According to rVV10, MoOBr4 in I4 has a calculated widest gap near the Fermi level of 0.497 eV and a calculated gap between filled and empty levels of 0.497 eV.

According to SCAN0, CaMg6VO8 in P4/mmm (remark: doubtful) has a calculated widest gap near the Fermi level of 3.715 eV.